Task: estimate the PBEsol result for the band of the torsion of OH bonded to Si (one mode per cell) at the reacting site after the step O-Ru(C5H5)* + H2O → O-Ru(OH)* + CpH (earlier: RuCp2 binds at O-H and loses Cp as CpH) on hydroxylated (101) face of α-cristobalite SiO₂ with 4.9 OH nm⁻² present as single silanols (1.6 nm² per periodic cell) (remark: such values missed their lab check in r2SCAN+rVV10; the product may have lower forms).
Answer: harmonic vibrational wavenumber ν̃ 811 cm⁻¹

Q: What does RPBE at r2SCAN's lattice give for a complex of a N vacancy and B replacing Al in wurtzite aluminium nitride (charge +3, Cs symmetry, local vibrational mode: the highest of 2)?
A: The ω_harm is 990 cm⁻¹.

Q: What does r2SCAN+rVV10 give for the band of the symmetric N-C stretch of CH3 bonded to N (one mode per cell) at the reacting site after the step SiMe3(NMe2) → SiMe3* + NMe2* on bare InP(110) (1.5 nm² per periodic cell) (remark: the product may have lower forms)?
A: The harmonic vibrational wavenumber ν̃ is 962 cm⁻¹ and the harmonic wavenumber with deuterium substituted for hydrogen is 833 cm⁻¹.

Q: What does rev-vdW-DF2 give for the band of the antisymmetric C-H stretch of CH3 bonded to N (one mode per cell) at the reacting site after the step N-Hf(NH2)(NEtMe)2* + NH3 → N-Hf(NH2)2(NEtMe)* + HNEtMe (earlier: Hf(NEtMe)4 binds at N-H and loses NEtMe as HNEtMe, then NH3 replaces the grafted group's NEtMe with NH2, releasing HNEtMe) on β-Si₃N₄(0001) with NH₂ and NH coverages of 6.0 and 6.0 nm⁻² (1.5 nm² per periodic cell) (remark: such values missed their lab check in r2SCAN+rVV10; the product may have lower forms)?
A: The harmonic vibrational wavenumber ν̃ is 2997 cm⁻¹.

Q: What does r2SCAN give for a vacancy of Ti next to interstitial H in tetragonal SrTiO3 (I4/mcm) (charge -3, C1 but nearly Cs symmetry, local vibrational mode: the only one, mainly a stretch of O-H) (remark: the perfect host has unstable modes in r2SCAN)?
A: The ω_harm is 3612 cm⁻¹, the ω_harm (defect H → D) is 2630 cm⁻¹ and the ¹⁸O-labelled mode wavenumber in the harmonic approximation (label replacing one ¹⁶O at 0.97 Å from the H of the defect) is 3600 cm⁻¹.

Task: estimate the r2SCAN+rVV10 result for the band of the Si-H stretch of SiH bonded to three Si (the lower in wavenumber of 2 such; one mode per cell) at the reacting site after the step H2O(g) → OH* + H* (at two bonded surface atoms (bare Si and bare Si)) on H/Si(110) (H-capped everywhere but the reacting site) (1.3 nm² per periodic cell) (remark: the product may have lower forms).
Answer: harmonic vibrational wavenumber ν̃ 2095 cm⁻¹, anharmonic frequency (Morse estimate) 2012 cm⁻¹ and harmonic wavenumber with deuterium substituted for hydrogen 1506 cm⁻¹

Q: What does PBEsol give for the band of the rock of CH3 bonded to C (mixed with the bend of CH bonded to two C and N; the 4th highest in wavenumber of 8 such; 2 modes per cell) at the reacting site after the step SiH3(NiPr2) → SiH3* + NiPr2* on clean Mo(110) (1.1 nm² per periodic cell) (remark: such values missed their lab check in r2SCAN+rVV10; the product may have lower forms)?
A: The intensity-weighted harmonic frequency ΣI_iω_i/ΣI_i is 842 cm⁻¹.

Q: What does rev-vdW-DF2 give for the band of the symmetric Co-Cl stretch of Cl bonded to three Co (mixed with the motion of the slab's own bonds; one mode per cell) at the reacting site after the step MoOCl4 → MoOCl3* + Cl* on clean Co(0001) (0.8 nm² per periodic cell) (remark: such values missed their lab check in r2SCAN+rVV10; the product may have lower forms)?
A: The harmonic vibrational wavenumber ν̃ is 307 cm⁻¹.